Computed values

Within PBEsol, a neutral strontium vacancy defect in CoLaSrY₂ (P4/mmm, No. 123) (30-atom simulation cell, with respect to the elemental phases) is found to have a defect formation enthalpy ΔH_f of 1.23 eV.
Within PBEsol, a neutral magnesium vacancy defect in Bi₂Mg₆N (Fm-3m, No. 225) (36-atom simulation cell, with respect to the elemental phases) is found to have a defect formation enthalpy ΔH_f of -0.18 eV.
A neutral platinum-on-germanium antisite defect (4-fold site) in AlGe₃La₂Pt₄ (P-4m2, No. 115) (30-atom simulation cell, with respect to the elemental phases) was studied in PBEsol, where its defect formation enthalpy ΔH_f equals 1.02 eV.
A neutral gold vacancy defect (4-fold site) in Au₃CuGa₄Sr₂ (C222, No. 21) (30-atom simulation cell, with respect to the elemental phases) was studied in PET-OMAD-S (machine-learned potential), where its defect formation enthalpy ΔH_f equals 1.25 eV.
Within PBEsol, a neutral tin vacancy defect (next to 3 Ge and 1 Sn) in ordered Sn₀.₁₈₇₅Ge₀.₁₈₇₅Si₀.₆₂₅ (Cm, No. 8) (32-atom simulation cell, with respect to the elemental phases) is found to have a defect formation enthalpy ΔH_f of 1.88 eV.
Within r2SCAN, a neutral barium vacancy defect in BaPPd (P2₁3, No. 198) (24-atom simulation cell, with respect to the elemental phases) is found to have a defect formation enthalpy ΔH_f of 3.14 eV.
A neutral Ca interstitial in Ca2Au8Sn (P-1) (33-atom cell, from the pure elements) was studied in HSE06 (remark: doubtful: it includes the strain energy of another functional's geometry), where its defect formation enthalpy ΔH_f equals -0.43 eV.
A neutral indium-on-gallium antisite defect (site 4 of 4) in ordered In₀.₃₇₅Ga₀.₅Al₀.₁₂₅Sb (Pm, No. 6) (32-atom simulation cell, with respect to the elemental phases) was studied in PET-OMat-S (machine-learned potential), where its defect formation enthalpy ΔH_f equals 0.09 eV.